Task: estimate the PBE result for VZrS2Se2 (P3m1).
Answer: magnetic moment per atom 0.18 Bohr magnetons per atom

Task: estimate the PBEsol result for MnAu2 (I4/mmm).
Answer: magnetic moment per atom 1.34 Bohr magnetons per atom
As measured, it has a saturation moment per atom of 1.16 μB (in a saturating field, field-induced ferromagnetic state, above 20 kOe).

Q: What does PBEsol give for FePtCo6 (P4/mmm)?
A: The magnetic moment per atom is 1.60 Bohr magnetons per atom.

Task: estimate the PBE result for MnFe2PtGe2 (P3m1) (using the MnFe2NiGe2 cell parameters).
Answer: magnetic moment per atom 0.86 Bohr magnetons per atom